- reaction cymene* → cyclo[C(CH(CH2)(CH3))CHCHC(CH3)CHCH]* + H* on Ru(10-15), cymene: p-cymene: optB88-vdW//rev-vdW-DF2 (remark: the same calculation in rev-vdW-DF2 missed its lab check) E_TS − E_IS, with the adsorbed reactant as initial state 0.47 eV, apparent activation energy relative to the gas-phase reactant -2.29 eV